Simulation summary

zirconium tin sulfide (ZrSnS4) [P63/mmc, #194] | r²SCAN+rVV10 | computed least direct gap 1.02 eV
intermetallic W2FeSn [Pmmm, #47] | r²SCAN | volume 18.0 Å³/atom
FeCr2TiTe6 [P-31m] | r²SCAN | formation energy -0.46 eV/atom
PdTe4 [P-3m1] | r²SCAN+rVV10 | formation energy -0.17 eV/atom
rubidium zinc antimonide (RbZnSb) [P-6m2, #187] | r²SCAN+rVV10 | formation energy -0.49 eV/atom
iridium tungsten oxide (Ir2WO6) [P42/mnm, #136] | B3LYP | volume 11.2 Å³/atom
copper iron indium oxide (CuFeInO4) [P2/m, #10] | HSE06+D3 | largest atomic moment 3.83 μB | magnetisation 0.00 T | lead of parallel spins over the best other order -55 meV per magnetic atom
chromium niobium nitride (CrNb2N3) [P-62m, #189] | r²SCAN | computed band gap 0.00 eV
strontium tin oxide (Sr3SnO4) [Cmc21, #36] | r²SCAN | magnetic moment 0.00 μB/atom
lanthanum scandium nitride (La2ScN3) [Cm, #8] | r²SCAN | magnetic moment 0.00 μB/atom
CaSiAs2S6 [C2] | r²SCAN+rVV10 | density 2.66 g/cm³ | energy above competing phases 22 meV/atom | cohesive energy 3.96 eV/atom
FePd6Au [P4/mmm] | r²SCAN | largest atomic moment 3.59 μB | magnetisation 0.50 T | size of the spin polarisation at Fermi level 63 % | lead of parallel spins over the best other order 18 meV per magnetic atom